First-principles data

[r²SCAN+rVV10] C13H13BrN2O3 (space group P-1, No. 2): n(C 2p) per atom summed over filled states = 2.7, centroid of the occupied C 2p PDOS (E_VBM = 0) = -4.73 eV, n(H 1s) per atom summed over filled states = 0.6, centroid of the occupied H 1s PDOS (E_VBM = 0) = -5.16 eV, n(O 2p) per atom summed over filled states = 4.3, centroid of the occupied O 2p PDOS (E_VBM = 0) = -3.79 eV
[r²SCAN+U] Rb5Fe3O6 (space group I-42d): n(Rb 4p) per atom summed over filled states = 6.0, centroid of the occupied Rb 4p PDOS (E_VBM = 0) = -10.83 eV, n(Fe 3d) per atom summed over filled states = 6.0, centroid of the occupied Fe 3d PDOS (E_VBM = 0) = -3.66 eV, n(O 2p) per atom summed over filled states = 5.3, centroid of the occupied O 2p PDOS (E_VBM = 0) = -2.28 eV
[r2SCAN] Sc3RuRh2Ga3 (space group P-62m): n(Sc 3d) per atom summed over filled states = 1.8, centre of gravity of the occupied Sc 3d states with respect to the Fermi energy = -2.19 eV, n(Ru 4d) per atom summed over filled states = 7.5, centre of gravity of the occupied Ru 4d states with respect to the Fermi energy = -2.19 eV, n(Rh 4d) per atom summed over filled states = 8.4, centre of gravity of the occupied Rh 4d states with respect to the Fermi energy = -2.60 eV
[r2SCAN] AgAu3 (space group I4/mmm, No. 139): n(Ag 4d) per atom summed over filled states = 9.9, centre of gravity of the occupied Ag 4d states with respect to the Fermi energy = -4.58 eV, n(Au 5d) per atom summed over filled states = 9.8, centre of gravity of the occupied Au 5d states with respect to the Fermi energy = -4.29 eV
[r²SCAN+rVV10] Bi2CoLa6 (space group Amm2, No. 38): n(La 5d) per atom summed over filled states = 2.2, centre of gravity of the occupied La 5d states with respect to the Fermi energy = -1.49 eV, n(La 4f) per atom summed over filled states = 0.1, centre of gravity of the occupied La 4f states with respect to the Fermi energy = -1.15 eV, n(Co 3d) per atom summed over filled states = 7.8, centre of gravity of the occupied Co 3d states with respect to the Fermi energy = -1.73 eV
[r²SCAN+rVV10] AcK3Pu2Te6 (space group C2/m, No. 12): n(K 3p) per atom summed over filled states = 6.0, centroid of the occupied K 3p PDOS (E_VBM = 0) = -13.86 eV, n(Ac 6d) per atom summed over filled states = 1.9, n(Ac 5f) per atom summed over filled states = 0.4, centroid of the occupied Ac 5f PDOS (E_VBM = 0) = -2.43 eV, n(Pu 6d) per atom summed over filled states = 2.0
[r2SCAN] HfIrPtCu (space group Pmmm): n(Cu 3d) per atom summed over filled states = 9.7, centre of gravity of the occupied Cu 3d states with respect to the Fermi energy = -3.47 eV
[r²SCAN+rVV10] NbWS4 (space group Pm): n(Nb 4d) per atom summed over filled states = 4.1, n(W 5d) per atom summed over filled states = 4.8, n(S 3p) per atom summed over filled states = 4.3, centre of gravity of the occupied S 3p states with respect to the Fermi energy = -3.25 eV
[r2SCAN] Al2La3Zn (space group P-3m1, No. 164): n(La 5d) per atom summed over filled states = 2.4, centre of gravity of the occupied La 5d states with respect to the Fermi energy = -1.69 eV, n(La 4f) per atom summed over filled states = 0.1, centre of gravity of the occupied La 4f states with respect to the Fermi energy = -0.89 eV, n(Zn 3d) per atom summed over filled states = 10, centre of gravity of the occupied Zn 3d states with respect to the Fermi energy = -7.15 eV
[r2SCAN] Ag4BaGe2 (space group Cmmm, No. 65): n(Ba 5p) per atom summed over filled states = 6.0, centre of gravity of the occupied Ba 5p states with respect to the Fermi energy = -13.45 eV, n(Ag 4d) per atom summed over filled states = 9.8, centre of gravity of the occupied Ag 4d states with respect to the Fermi energy = -4.88 eV, n(Ge 4s) per atom summed over filled states = 1.6, centre of gravity of the occupied Ge 4s states with respect to the Fermi energy = -8.46 eV
[r²SCAN+U] Br8K2NpPu (space group P-1, No. 2): n(K 3p) per atom summed over filled states = 6.0, centroid of the occupied K 3p PDOS (E_VBM = 0) = -12.87 eV, n(Np 6d) per atom summed over filled states = 1.6, n(Np 5f) per atom summed over filled states = 4.2, centroid of the occupied Np 5f PDOS (E_VBM = 0) = -0.39 eV, n(Pu 6d) per atom summed over filled states = 1.8
[r2SCAN] Sc2Zn2Zr (space group P4/mbm, No. 127): n(Sc 3d) per atom summed over filled states = 2.0, centre of gravity of the occupied Sc 3d states with respect to the Fermi energy = -1.29 eV, n(Zr 4d) per atom summed over filled states = 3.3, centre of gravity of the occupied Zr 4d states with respect to the Fermi energy = -1.02 eV, n(Zn 3d) per atom summed over filled states = 9.9, centre of gravity of the occupied Zn 3d states with respect to the Fermi energy = -7.19 eV
[r2SCAN] filled skutterudite CeFe4Sb12: n(Ce 5d) per atom summed over filled states = 2.2, centre of gravity of the occupied Ce 5d states with respect to the Fermi energy = -3.35 eV, n(Ce 4f) per atom summed over filled states = 1.3, centre of gravity of the occupied Ce 4f states with respect to the Fermi energy = -0.51 eV, n(Fe 3d) per atom summed over filled states = 7.1, centre of gravity of the occupied Fe 3d states with respect to the Fermi energy = -1.42 eV
[r²SCAN+rVV10] Cl5CsEu2 (space group I4/mcm, No. 140): n(Cs 5p) per atom summed over filled states = 6.0, centroid of the occupied Cs 5p PDOS (E_VBM = 0) = -9.70 eV, n(Eu 5d) per atom summed over filled states = 0.9, centroid of the occupied Eu 5d PDOS (E_VBM = 0) = -5.54 eV, n(Eu 4f) per atom summed over filled states = 7.0, centroid of the occupied Eu 4f PDOS (E_VBM = 0) = -0.08 eV
[r2SCAN] As4MnPd3Sr2 (space group P-4m2, No. 115): n(Mn 3d) per atom summed over filled states = 5.5, centre of gravity of the occupied Mn 3d states with respect to the Fermi energy = -3.37 eV, n(Pd 4d) per atom summed over filled states = 9.3, centre of gravity of the occupied Pd 4d states with respect to the Fermi energy = -3.38 eV, n(As 4s) per atom summed over filled states = 1.7, centre of gravity of the occupied As 4s states with respect to the Fermi energy = -11.24 eV
[r²SCAN+U] CuO8Ta2Zn2 (space group C2/c, No. 15): n(Cu 3d) per atom summed over filled states = 9.1, centroid of the occupied Cu 3d PDOS (E_VBM = 0) = -3.27 eV, n(Zn 3d) per atom summed over filled states = 9.9, centroid of the occupied Zn 3d PDOS (E_VBM = 0) = -4.52 eV, n(Ta 5d) per atom summed over filled states = 2.3, centroid of the occupied Ta 5d PDOS (E_VBM = 0) = -3.94 eV
[r²SCAN+rVV10] AgBiIn3 (space group P21/m, No. 11): n(Ag 4d) per atom summed over filled states = 9.7, centre of gravity of the occupied Ag 4d states with respect to the Fermi energy = -5.36 eV, n(In 5s) per atom summed over filled states = 1.3, centre of gravity of the occupied In 5s states with respect to the Fermi energy = -5.00 eV, n(In 5p) per atom summed over filled states = 1.9, centre of gravity of the occupied In 5p states with respect to the Fermi energy = -3.44 eV
[r2SCAN] Zn3Al5 (space group P-1): n(Zn 3d) per atom summed over filled states = 9.9, centre of gravity of the occupied Zn 3d states with respect to the Fermi energy = -8.03 eV, n(Al 3p) per atom summed over filled states = 2.5, centre of gravity of the occupied Al 3p states with respect to the Fermi energy = -4.35 eV
[r²SCAN+rVV10] Cl6GeTlY (space group P312, No. 149): n(Tl 6s) per atom summed over filled states = 2.0, centroid of the occupied Tl 6s PDOS (E_VBM = 0) = -3.20 eV, n(Tl 6p) per atom summed over filled states = 0.7, n(Y 4d) per atom summed over filled states = 1.6, n(Ge 4s) per atom summed over filled states = 2.0, centroid of the occupied Ge 4s PDOS (E_VBM = 0) = -5.50 eV
[r2SCAN] Ni3Rh2Y (space group Cmmm, No. 65): n(Y 4d) per atom summed over filled states = 2.1, centre of gravity of the occupied Y 4d states with respect to the Fermi energy = -2.63 eV, n(Ni 3d) per atom summed over filled states = 8.8, centre of gravity of the occupied Ni 3d states with respect to the Fermi energy = -1.88 eV, n(Rh 4d) per atom summed over filled states = 8.4, centre of gravity of the occupied Rh 4d states with respect to the Fermi energy = -2.76 eV
[r2SCAN] AgBaGaSn2 (space group I-4m2, No. 119): n(Ba 5p) per atom summed over filled states = 6.0, centre of gravity of the occupied Ba 5p states with respect to the Fermi energy = -14.15 eV, n(Ag 4d) per atom summed over filled states = 9.8, centre of gravity of the occupied Ag 4d states with respect to the Fermi energy = -5.07 eV, n(Ga 4s) per atom summed over filled states = 1.3, centre of gravity of the occupied Ga 4s states with respect to the Fermi energy = -6.24 eV
[r2SCAN] Cu4Ga2La3 (space group C2/m, No. 12): n(La 5d) per atom summed over filled states = 2.3, centre of gravity of the occupied La 5d states with respect to the Fermi energy = -1.90 eV, n(La 4f) per atom summed over filled states = 0.2, centre of gravity of the occupied La 4f states with respect to the Fermi energy = -1.63 eV, n(Cu 3d) per atom summed over filled states = 9.7, centre of gravity of the occupied Cu 3d states with respect to the Fermi energy = -3.32 eV
[r²SCAN+rVV10] K2P (space group R-3m, No. 166): n(K 3p) per atom summed over filled states = 6.0, centroid of the occupied K 3p PDOS (E_VBM = 0) = -15.30 eV, n(P 3p) per atom summed over filled states = 4.4, centroid of the occupied P 3p PDOS (E_VBM = 0) = -1.72 eV
[r2SCAN] BaO10Si3Yb2 (space group P21/m, No. 11): n(Ba 5p) per atom summed over filled states = 5.9, centroid of the occupied Ba 5p PDOS (E_VBM = 0) = -10.60 eV, n(Yb 5d) per atom summed over filled states = 1.2, centroid of the occupied Yb 5d PDOS (E_VBM = 0) = -3.26 eV, n(Yb 4f) per atom summed over filled states = 13, centroid of the occupied Yb 4f PDOS (E_VBM = 0) = -1.29 eV